Computed values

r²SCAN+rVV10 with HSE06 band edges run on F-43m ZnS(110) on R-3m La2GeI2(0001) finished: hole barrier from ZnS into La2GeI2 = -1.39 eV, electron barrier from La2GeI2 into ZnS = 1.38 eV
r²SCAN run on cubic ordered Ga0.25Al0.75P (space group P-43m, #215) finished: bulk modulus B = 90 GPa